DFT results

Within r²SCAN+rVV10, Rb$_2$VTe$_3$ in P-1, #2 is found to have a magnitude of the spin contribution to the vanadium magnetic moment in the presence of SOC of 0.90 μ_B.